{"formula": "orthorhombic CaPd₂Sb", "sg": "Pnma, No. 62", "case": "point defect La_{Ca}, 1/8 substitution", "xc": "r2SCAN", "unit-cell parameter a [Å]": 7.678, "b-axis lattice constant [Å]": 7.192, "unit-cell edge length c [Å]": 6.142, "doped-site bond distance d_avg, averaged over the 11 nearest neighbours [Å]": 3.233, "change in cell volume per atom [%]": 0.676}
{"formula": "monoclinic VTaO₄", "sg": "P2₁/c, No. 14", "case": "(010) face, 9.4 Å thick", "xc": "PBEsol", "magnetic moment [μ_B/atom]": 0.33}
{"formula": "cubic KBaSb", "sg": "F4̄3m, No. 216", "case": "point defect Si_{Sb}, 1/8 substitution", "xc": "PBEsol+D3(BJ)", "remark": "doubtful: it includes the strain energy of another functional's geometry", "energy of substitution [eV]": 2.71}
{"formula": "rhombohedral Cs₃K₂AuAs₂", "sg": "R3̄m, No. 166", "xc": "N12", "remark": "doubtful", "hole conductivity effective mass (directional harmonic mean) [m_e]": 0.989}
{"formula": "YPt4Ge", "sg": "Pmma", "case": "(001) surface, 13.7 Å film", "xc": "r2SCAN", "surface energy [J m⁻²]": 0.98}
{"formula": "orthorhombic RhCoNi₄Al₆", "sg": "Pmm2, No. 25", "xc": "HSE06", "mean density of states in a window of roughly ±0.4 eV centred on E_F [states/eV per atom]": 0.223, "degree of spin polarisation around E_F [%]": 5.17, "maximum spin magnetic moment on a single atom [Bohr magnetons]": 1.491}
{"formula": "AlB2-type uranium diboride", "case": "(101̄1) face, 11.0 Å thick", "xc": "PBEsol+SOC", "work function [eV]": 3.33, "experiment": "UB2 (P6/mmm): work function 3.3 eV (thermionic emission)"}
{"formula": "orthorhombic W₇Mo₅", "sg": "Cmmm, No. 65", "case": "vanadium substituting for tungsten (site 2 of 3), 1/14 substitution", "xc": "r2SCAN", "energy of substitution [eV]": -0.48}
{"formula": "cubic Cs₂MnBr₆", "sg": "Fm3̄m, No. 225", "case": "(110) face, 11.2 Å thick", "xc": "HISS", "magnetic moment [μ_B/atom]": 0.33}
{"formula": "Nb2Ru6B", "sg": "Fm-3m", "case": "(111) surface, 13.6 Å film", "xc": "HSE12", "computed energy band gap [eV]": 0.00}
{"formula": "tetragonal Sc₅SiS₄", "sg": "I4/m, No. 87", "case": "point defect Ga_{Si}, 1/4 substitution", "xc": "r2SCAN+rVV10", "mean density of states in a window of roughly ±0.4 eV centred on E_F [states/eV per atom]": 0.394}
{"formula": "RbZnP", "sg": "P-6m2", "case": "(11-20) surface, 10.1 Å film", "xc": "HISS+SOC", "computed min. direct gap [eV]": 2.046}
{"formula": "rhombohedral AuCu₅Sn₆", "sg": "R3̄, No. 148", "case": "(112̄0) face, 10.8 Å thick", "xc": "EV93", "work function [eV]": 3.89}
{"formula": "KNa2P", "sg": "Pmmn", "case": "(100) surface, 19.6 Å film", "xc": "PBEsol", "computed energy band gap [eV]": 0.16}
{"formula": "tetragonal Ta₃NbMo₂", "sg": "P4/mmm, No. 123", "case": "(110) face, 6.8 Å thick", "xc": "PBEsol", "work function [eV]": 4.71}
{"formula": "RhClI₂", "case": "two-dimensional (2D) nanosheet", "xc": "PBEsol", "conduction band minimum below the vacuum level [eV]": 4.43}